DFT results

Crystal  System  Method  Remark  Result
gas-phase protolysis Co(EtCp)2 + HCOOH → Co(EtCp)(HCOO) + EtCpH  EtCpH: 1-ethylcyclopentadiene  ωB97X-D3(BJ)  -  R_Co–C (reacting bond in reactant 1) 2.08 Å; MBO(Co–C) for the reacting bond in the first reactant 2.16; Co partial charge in the first reactant (Hirshfeld scheme) 0.11 e; d(H–O) of the reacting bond in the second reactant 0.97 Å; BO_Mayer(H–O) of the reacting bond in reactant 2 0.95
monoclinic hafnium oxide  Nb(Hf)–Ca(Hf) pair, charge -2, spin 1/2, about C1 symmetry, nucleus: O with 1 Nb at 2.03 Å and 2 Hf at 2.06 to 2.11 Å, 2.03 Å from the atom with the most spin  HSE06 hybrid DFT  -  ¹⁷O Fermi contact term 3.19 MHz; uniaxial hyperfine constant b of the oxygen-17 nucleus (A∥ = a + 2b) -3.79 MHz; spin-up minus spin-down electron count in the atom's Voronoi cell 0.034 electrons; atomic p spin population ρp (PAW sphere) 0.006 electrons
near-interfacial In DB backed by one O and two As in the Al2O3/InAs(001) heterostructure (In-terminated substrate)  0.7 Å into the InAs from interface 2, the lower cation-terminated (001) face of InAs against Al2O3, total charge +1, reaction: In-H → bare In + H in a nearby bond  HSE06 hybrid DFT  one path at one site in one model; may include a change elsewhere in the stack; not checked against measurements  transition-state energy relative to the neutral passivated site and a hole at the InAs valence-band maximum 0.68 eV
hexagonal lanthanum oxide  Y(La)–Y(La) pair, charge +1, spin 1/2, about Cs symmetry, nucleus: La with 7 O at 2.36 to 2.69 Å, 2.64 Å from the atom with the most spin  r2SCAN on HSE06 geometries  -  spin-up minus spin-down electron count in the atom's Voronoi cell -0.006 electrons